Calculated properties

one-shot HSE06 on r2SCAN+rVV10 orbitals and geometries predicts that a freestanding ZrO₂ membrane with (111) faces and 6 cation layers, derived from the monoclinic P21/c polymorph (bare, 1 Si replacing Zr per 49 Å² cell, dopants in the outermost cation layer of the film) (remark: the same calculation in r2SCAN+rVV10 missed its lab check) has a segregation energy from the film's middle (negative if favorable) of -1.665 eV per Si.
r2SCAN on r2SCAN+rVV10 geometries gives an unsupported 6-cation-layer (111) slab cleaved from ferroelectric o-HfO₂ (Pca21) (polar axis c, with 1 × (OH⁻ added on the positive face and H⁺ added on the negative face), doped with 1 Si for Hf per 45 Å² cell, dopants in the outermost cation layer at the polarization's negative face) (remark: the same calculation in r2SCAN+rVV10 missed its lab check; includes a lasting rearrangement of the host) a segregation energy from the film's middle (negative if favorable) of -1.330 eV per Si.